{"compound": "(101) surface of α-cristobalite SiO2 with a single-silanol density of 4.9 nm⁻²", "system": "etch step (*NH)SiF3 + H2O(g) → *NH2 + SiF3(OH)(g) (H2O breaking the last Si-N back bond), supercell cross-section 1.63 nm²", "method": "HSE06-D3(BJ)//r2SCAN+rVV10", "remark": "not checked against measurements; a better way to the gas may need less", "E_des of the gaseous product [eV]": 1.02}
{"compound": "OH-terminated amorphous InGaZnO4 (6.9 OH nm⁻²)", "system": "C atom (in C2H5Zn; bonded to 2 H, C and Zn) of the adsorbed product of the step O-H* + ZnEt2 → O-ZnEt* + C2H6, surface concentration Γ = 0.86 nm⁻²", "method": "PBEsol ΔSCF on r2SCAN+rVV10 geometries", "remark": "not checked against measurements; one small patch, and a learned potential made the glass; the surface is metastable, as it has a lower form; the product may have lower forms", "core-level C 1s binding-energy shift (relative to C bonded to 2 H, C and Zn in gaseous ZnEt2) [eV]": -0.84}